Computed values

Crystal	Symmetry	Method	Computed energy band gap [eV]
cubic YGaCl6	Fm-3m, #225	DFT (r2SCAN)	2.8
monoclinic NaIn2GaI4	P2/m, #10	DFT-PBEsol	1.0